At the DFT-PBE level, the InAl4Sb5 (100) surface (Imm2) (film thickness 4.5 Å) shows a surface energy of 0.42 J/m2.
At the DFT-PBEsol level, the tungsten (110) surface (film thickness 11.2 Å) shows a mean distance to the nearest neighbour of 2.683 Å, a distance between the film's outermost nuclei of 8.783 Å and a shortest distance between two atoms of 2.670 Å.
At the optB86b-vdW level, the TaMoN2 (10-10) surface (P-3m1) (film thickness 9.9 Å) shows a density of states within about 0.2 eV of the Fermi level of 0.414 states/eV per atom.
At the DFT-PBE level, the (10-10) surface of AgAl (P-3m1) (5.1 Å film) shows a mean distance to the nearest neighbour of 2.675 Å, a distance between the film's outermost nuclei of 3.486 Å and a shortest distance between two atoms of 2.668 Å.
At the DFT-PBE level, zirconium titanate (P21) shows a highest zone-centre vibration of the computed cell of 735.7 cm⁻¹.
At the PBE+D3(BJ) level, a neutral H interstitial in BiSbSeTe2 (Cm) (30-atom cell, from the pure elements) shows a formation energy of 1.16 eV.
At the GFN1-xTB (tight binding) level, As substituting for Ge (site 2 of 2) in GeSi4 (Cm) (1 in 6) shows a calculated widest gap near the Fermi level of 0.437 eV and a calculated gap between filled and empty levels of 0.000 eV. In the lab, Si0.8Ge0.2 (alloy, amorphous) shows an optical gap of 1.62 eV (film, hydrogenated (a-Si1-xGex:H), glow discharge).
At the DFT-PBEsol level, a neutral O vacancy defect (site 1 of 2) in HfZrTi2O8 (I-4m2) (36-atom simulation cell) shows a calculated widest gap near the Fermi level of 2.754 eV and a calculated gap between filled and empty levels of 0.575 eV.
According to DFT-PBE, the ZrCuSiAs (100) surface (P4/nmm) (film thickness 3.6 Å) has a density of states within about 0.2 eV of the Fermi level of 0.634 states/eV per atom.
According to SCAN, substitutional N on the O site in silver(II) oxide (P42/mmc) (25% N doping) has a density of states within about 0.4 eV of the Fermi level of 0.398 states/eV per atom.
According to BLYP, a neutral O vacancy (next to 1 W) in WMoO6 (P4mm) (32-atom cell) has a net spin moment of the cell of 0.001 μB and a largest spin moment on one atom of 0.000 μB.
According to DFT-PBEsol, Bi substituting for Ge in GeSi4C (P3m1) (1 in 4) has a density of states within about 0.4 eV of the Fermi level of 0.215 states/eV per atom.
At the DFT (LDA) level, a nanosheet of rhombohedral graphite (carbon) (R-3m) (number of layers: 3) shows a cleavage energy of 0.15 J/m2.
At the SevenNet-0+D3(BJ) (machine-learned potential) level, a neutral Sn vacancy defect (site 1 of 2) in SnSiO4 (P2) (36-atom supercell, referenced to the pure elements) shows a formation energy of 8.09 eV.
At the optB88-vdW level, the CdSnPAs (11-20) surface (R3m) (film thickness 4.2 Å) shows an electron affinity of 4.34 eV.
At the DFT-PBE level, Zr5TiV2C4N4 (P2/m) shows a formation energy of -1.19 eV/atom.
At the hybrid DFT (HSE06) level, neutral interstitial O in Al2NP (P3m1) (biaxially strained by -2% in the (0001) plane (ordered-cell indices), supercell of 36 atoms) shows a calculated gap between filled and empty levels of 0.192 eV.
According to PBE0@PBE, a nanosheet of InGaSSe (R3m) (number of layers: 3) (remark: doubtful) has an electron affinity of 3.48 eV.
According to DFT-PBEsol, a thin film exposing the (110) face of PbSnTe2 (slab thickness ca. 10 Å, Miller indices {100} in the underlying cubic lattice, Ge substitution at the outermost Sn positions) has an ionization energy of 4.56 eV.
According to DFT-PBE, substitutional In on the Sn site in SnGe5 (P3m1) (1 out of 4) has a substitution energy of 0.25 eV.
According to DFT-PBEsol, the (11-20) surface of MgCd2ZnS4 (P3m1) (10.0 Å film) has an electron affinity of 3.95 eV.
According to optB88-vdW, a nanosheet of TiSnSe4 (Pmn21) (number of layers: 2) has a work function of 5.96 eV.
At the DFT-PBEsol level, the (110) surface of rock-salt SnAs (Fm-3m) (8.1 Å film) shows a surface energy of 0.58 J/m2.
At the DFT (LDA) level, the Ni2PAs (11-20) surface (P-6m2) (film thickness 8.7 Å) shows a work function of 5.13 eV.